With PBEsol, we obtain for P substituting for As (site 2 of 2) in La6GeAs3S2 [P-1] (1 in 9) a density of states within about 0.4 eV of the Fermi level of 0.318 states/eV per atom.
With r2SCAN+SOC, we obtain for a neutral Ag-on-Pd antisite (Ag(Pd)) in hexagonal PdAg3 [P6_3/mmc, #194] (24-atom supercell, Pd-rich conditions) (remark: doubtful: it includes the strain energy of another functional's geometry) a defect formation energy of 0.28 eV.
Calculations on Pt replacing In (Pt(In)) in cubic InN [F-43m, #216] (1 out of 27) with r2SCAN (remark: doubtful: the run may have ended in a false, metastable or unconverged electronic or spin state) yield a net spin moment of the cell of 1 μB and a largest spin moment on one atom of 0.436 μB.
With r2SCAN, we obtain for a neutral S-on-Se antisite (S(Se)) in trigonal Ba3SSe2 [P-3m1, #164] (vs. pure elements, 24 atoms/cell) a defect formation energy of -0.05 eV.
Calculations on a sheet of In3Ga5Se4S4 [Pm] (1 layer) with r2SCAN (remark: doubtful) yield an electron affinity of 3.94 eV.
With r2SCAN, we obtain for a (100)-oriented monoclinic Fe5Ga surface [C2/m, #12] (d_slab = 10.3 Å) a net moment of 2.23 μB/atom.
With BLYP, we obtain for a (001)-oriented tetragonal AuCu3Al2 surface [I4_1/amd, #141] (d_slab = 23.0 Å) (remark: doubtful: it includes the strain energy of another functional's geometry) a surface energy of 1.15 J/m2.
With PBEsol, we obtain for Te replacing As (Te(As)) (site 5 of 7) in monoclinic InGa6As7 [Cm, #8] (1 out of 21) (remark: doubtful) a substitution energy of 0.54 eV.
Calculations on tetragonal ZrNi2Al5 [I4/mmm, #139] with PBEsol yield a density of states within about 0.2 eV of the Fermi level of 0.305 states/eV per atom.
With PET-OMat-S (machine-learned potential), we obtain for Mn replacing Ni (Mn(Ni)) (site 2 of 2) in monoclinic TiWNi2Si2 [P2_1/m, #11] (1 out of 8) a substitution energy of 0.40 eV.
Calculations on a (0001) slab of Pt3Au2 (slab thickness ca. 12 Å, Miller indices {111} referred to the underlying cubic lattice) with r2SCAN yield a calculated band gap of 0.00 eV.
Calculations on Au substituting for Pt in PtAg2Cu3 [Cm] (1 in 9) with r2SCAN yield a lattice constant a of 4.736 Å, a lattice constant b of 2.734 Å, a lattice constant c of 13.30 Å, a mean distance from the doped site to its 12 nearest neighbours of 2.785 Å and a change in volume per atom of 0.410 %.
Calculations on Au replacing Co (Au(Co)) in tetragonal HfCo2Ga [P4/mmm, #123] (1 out of 16) with HSEsol (remark: doubtful: the average over energy may be far from the value at the Fermi level itself, and can even change the other way) yield a density of states within about 0.4 eV of the Fermi level of 0.356 states/eV per atom.
Calculations on orthorhombic Hf6Re2WPt3 [Cmmm, #65] with PET-OMat-S (machine-learned potential) yield a volume of 18.0 Å³/atom.
Calculations on a (110)-oriented cubic Fr3FeF6 surface [Fm-3m, #225] (d_slab = 10.1 Å) with HSE06 yield a net moment of 0.50 μB/atom.
With r2SCAN, we obtain for Si substituting for Sb in SrMn2Sb2 [P-3m1] (1 in 12) a lattice constant a of 4.535 Å, a lattice constant c of 7.779 Å, a mean distance from the doped site to its 4 nearest neighbours of 2.556 Å and a change in volume per atom of -1.971 %.
Calculations on tetragonal Ag4Al3 [I4mm, #107] with mBEEF yield a density of states within about 0.4 eV of the Fermi level of 0.318 states/eV per atom.
With HSEsol, we obtain for trigonal MgYAu2Zn2 [P-3m1, #164] a density of states within about 0.2 eV of the Fermi level of 0.381 states/eV per atom.
Calculations on the (110) surface of Ba4Mg5La [P4/mmm] (8.9 Å film) with r2SCAN+SOC yield a work function of 2.64 eV.
With PBEsol, we obtain for Sb replacing Sn (Sb(Sn)) (site 1 of 3) in monoclinic ordered Sn0.1875Si0.3125Ge0.5 [Pm, #6] (1 out of 6) a density of states within about 0.4 eV of the Fermi level of 0.181 states/eV per atom.
Calculations on rhombohedral Ca2Pd3Ag [R-3m, #166] with PET-OMat-S (machine-learned potential) yield an elastic constant C44 of 29.55 GPa and a Poisson's ratio (Hill average) of 0.317.
With PBEsol, we obtain for the (10-10) surface of Zr2RuGa3 [P63/mmc] (4.5 Å film) a surface energy of 1.71 J/m2.
Calculations on Sb substituting for Ge in TiIrGe [P-62c] (1 in 12) with HSE06 yield a substitution energy of 0.52 eV.
Calculations on Pt replacing Sn (Pt(Sn)) in NiAs-type SnCu (1 out of 16) with LDA yield a density of states within about 0.4 eV of the Fermi level of 0.360 states/eV per atom.